First-principles data

Task: estimate the r²SCAN+rVV10 result for FeGa2Se4 (I-4, #82).
Answer: calculated band gap 0.63 eV

Q: What does hybrid DFT (HSE06) give for HgRh2O4 (Fd-3m)?
A: The calculated band gap is 2.07 eV.

Task: estimate the hybrid DFT (HSE06) result for Na2NiCl6 (Fm-3m).
Answer: calculated band gap 1.35 eV

Task: estimate the hybrid DFT (HSE06) result for Tl2HgSb2Te5 (Cm, #8).
Answer: calculated band gap 0.58 eV

Q: What does hybrid DFT (HSE06) give for CsCuBr2 (I-42d)?
A: The calculated band gap is 2.78 eV.

Q: What does hybrid DFT (HSE06) give for chalcopyrite BeGeP2?
A: The calculated band gap is 1.60 eV.

Task: estimate the r²SCAN+U result for SrVReO6 (P4/nmm, #129).
Answer: calculated band gap 0.00 eV

Q: What does an optimally tuned hybrid with spin-orbit coupling give for CsKAu2S4 (P4/mnc)?
A: The calculated band gap is 2.44 eV.